First-principles data

crystal & space group & case & theory & remark & result \\
\hline
gaseous V(tBu)Cl3⁻ & - & triplet, rearranged, anion of: (tert-butyl)trichlorovanadium & ωB97X-D3(BJ) & - & Hirshfeld charge on V 0.26 e; Hirshfeld charge q(Cl) per atom -0.32 e; Hirshfeld spin population on the V atom 1.88; unpaired spin population on each chlorine from Hirshfeld analysis 0.05 \\
protolytic elimination of HCl from ZrCl₂I₂ + HI to form ZrClI₃ in the gas phase & - & - & ωB97X-D3(BJ) & - & 298 K reaction entropy at 1 bar -9.6 J/(mol K); reaction zero-point energy change ΔE_ZPE 2.2 kJ/mol \\
β-Si3N4 & P63/m & C on Si's site next to Ti on Si's site, charge -1, spin 1/2, about Cs symmetry, nucleus: Si with 4 N at 1.71 to 1.73 Å, 3.15 Å from the atom with the most spin & r2SCAN on HSE06 geometries & the isotropic part lacks core polarization & Fermi-contact hyperfine coupling a for silicon-29 -8.94 MHz; axial component b of the ²⁹Si hyperfine tensor (A∥ = a + 2b) -0.81 MHz \\
hexagonal La2O3 & P-3m1 & Al on La's site next to N on O's site, in its lowest form at each charge & DFT-HSE06 & the supercell may bias an open shell's anisotropy; not checked against measurements & gradient of formation energy against tensile biaxial strain, (001) plane, charge +4, p-type limit (E_F at VBM) -63 meV/%; strain sensitivity of the defect formation energy under [100] uniaxial tensile stress, signed minimum over orientations (q = +4, Fermi level at VBM) -40 meV/%; max. dE_f/dε over orientations (uniaxial stress ∥ [100], tensile ε > 0, q = +4, E_F = E_VBM) 16 meV/% \\
ZB GaAs & - & complex formed by N incorporated on the As sublattice and Se incorporated on the As sublattice (N_As–Se_As), charge 0, spin 1/2, about Cs symmetry, nucleus: Ga with 4 As at 2.45 to 2.47 Å, 4.31 Å from the atom with the most spin, mean of 2 alike & r2SCAN on HSE06 geometries & this charge is never the stable one; the cell is far too small for this state; rough, as it's sensitive to the k-mesh; the isotropic part lacks core polarization; in a test radical the isotropic part was over 25% off the all-electron value & isotropic hf interaction constant a of ⁶⁹Ga 191 MHz; dipolar hyperfine coupling T(⁶⁹Ga) (A∥ = A_iso + 2T) 3.37 MHz \\
Al₃Sc & Pm3̄m & isolated 0.71 nm thick (111) slab, 3 atomic layers, with 3.5 F atoms/nm² adsorbed in an ordered layer on the top face, 300 K, current along [10-1] & DFT-r2SCAN & not checked against measurements; for the clean film: very sensitive to the Fermi level & ballistic conductance normalized to the clean-film value in the same crystallographic direction 0.958 \\
diamond cubic Si & Fd3̄m & complex formed by a substitutional S atom and a substitutional Sn atom (S_Si–Sn_Si), charge +1, spin 1/2, about C3v symmetry, nucleus: Si with 4 Si at 2.36 Å, 5.86 Å from the atom with the most spin, mean of 6 alike & r2SCAN on HSE06 geometries & probably depends on the cell's size & local spin population from Voronoi analysis 0.007 electrons \\
rutile TiO₂ & - & Ta incorporated on the Ti sublattice (Ta_Ti), charge 0, spin 1/2, about C2v symmetry & r2SCAN on HSE06 geometries & the defect's images may have set the spin's place & N↑ − N↓ summed over all O atoms 0.01 electrons; N↑ − N↓ summed over all Ta atoms 0.00 electrons; N↑ − N↓ summed over all Ti atoms 0.99 electrons \\
rutile TiO2 with 1 Nd for Ti and 1 interstitial H in 16 formula units & - & lowest arrangement found, stress-free, space group P1, the ideal rutile cell's axes a ≤ b & DFT (LDA) & not checked against measurements; the rutile cell is partly reconstructed; the rutile cell can't hold a distortion that may lower it; the cell is polar, so this may be a frozen ferroelectric's response; undoped rutile TiO2 comes out much too soft; includes local shifts around the defects & ionic polarization calculated from formal charges 10.4 μC/cm2 \\
4H-SiC & - & complex formed by Cl incorporated on the C sublattice and Sc incorporated on the Si sublattice (Cl_C–Sc_Si), 4H polytype, charge +2, on the C site with 4 Si at 1.89 Å and the Si site with 4 C at 1.88 to 1.89 Å, atom: Cl with 3 Si at 2.28 Å and 1 Sc at 2.49 Å, part of the defect & DFT-r2SCAN & - & net Bader charge on Cl in the ground state -0.90 e \\
non-polar orthorhombic (Pbcn) HfO2 with Y on 6.25% of the cation sites and compensating vacancies on 1.56% of the O sites, with the dopants filling adjacent cation planes in turn, normal to the polar phase's c axis & - & stress-free, Hf30Y2O63 cell & r2SCAN+rVV10 & - & minimum pseudocubic lattice parameter 4.958 angstrom; intermediate-length cell edge in the pseudocubic setting 5.197 angstrom; long-axis lattice parameter of the pseudocubic cell 5.648 angstrom \\
bare (010) surface of NiSi (space group Pnma, b < a and b < c) & - & N atom (bonded to H, C and Si, and to Si of the surface) of intact adsorbed SiH2(NHtBu)2, coverage 0.44 per nm² & r2SCAN+rVV10 & the thin slab distorts; the surface is metastable, as it has a lower form & N–H bond length 1.03 angstrom; N–C bond length 1.53 angstrom; N–Si bond length 1.89 angstrom; r(N_ads–Si_surf) 1.96 angstrom; height h above the top non-H atom of the adsorbate-free slab 1.8 angstrom \\
clean monoclinic HfO₂(001) slab & - & surface Hf atom (bonded to 6 O; 0.8 Å below the adsorbate-free surface's top heavy atom) beside intact adsorbed C2H4, coverage 0.95 per nm² & r2SCAN ΔSCF on r2SCAN+rVV10 geometries & its lab check passed, but had no case like this; the surface is metastable, as it has a lower form; its calibration, in a metal, may not carry over; a bond of the surface opens; less sure for a transition metal in a compound & binding energy E_b of the hafnium 4f7/2 level with respect to the vacuum level of the surface without adsorbates (calibrated to one measured line) 22.16 eV \\
H-Ge(110) surface with each top Ge atom singly terminated & - & etch step (*Ge)(*GeH)2GeCl + HF(g) → (*Ge)(*GeH)GeClF + *GeH2 (HF breaking the Ge-Ge chain bond), 1.36 nm² cell & transition-state theory on rev-vdW-DF2//r2SCAN+rVV10 & r2SCAN+rVV10 missed its lab check on barriers & log10 of the forward rate per vacant site (s⁻¹) from the gas at a reactant partial pressure of 1 Torr and 25 °C -27.8; log10 of the forward rate per vacant site (s⁻¹) from the gas at a reactant partial pressure of 1 Torr and 250 °C -14.5; log10 of the forward rate per vacant site (s⁻¹) from the gas at a reactant partial pressure of 1 Torr and 600 °C -7.3; decadic logarithm of the barrier-crossing rate constant in s⁻¹ from the adsorbed state at 25 °C -23.1; decadic logarithm of the barrier-crossing rate constant in s⁻¹ from the adsorbed state at 250 °C -7.9; decadic logarithm of the barrier-crossing rate constant in s⁻¹ from the adsorbed state at 600 °C 0.2 \\
α-Al₂O₃ (0001) (hydroxylated, bridging OH: 15.3 nm⁻²) & - & surface O atom (bonded to H and 2 Al, and to Ga of the adsorbate; 0.1 Å above the adsorbate-free surface's top heavy atom) beside the adsorbed product of the step O-H* + O-GaEt2* → (O)2GaEt* + C2H6 (earlier: GaEt3 binds at O-H and loses Et as C2H6), coverage 0.73 per nm² & PBEsol ΔSCF on r2SCAN+rVV10 geometries & its lab check passed, but had no case like this; the product may have lower forms & binding energy E_b of the oxygen 1s level with respect to the vacuum level of the surface without adsorbates (calibrated to one measured line) 536.74 eV; O 1s relative binding energy (substrate line set to zero) 2.40 eV \\
adsorbate-free wurtzite-type ZnO(101̄0) & - & F atom (in ClF2; bonded to Cl, and to Zn of the surface) of reacted ClF3 (split into ClF2 (on O and Zn) and F (on Zn)), coverage 0.75 per nm² & HSE06 ΔSCF on r2SCAN+rVV10 geometries & not checked against measurements; other products may be lower; less sure, as electrons probably drifted into a level that the hole pulls down & F 1s BE shift from the 3-atom average of F bonded to Cl in gas-phase ClF₃ -3.29 eV \\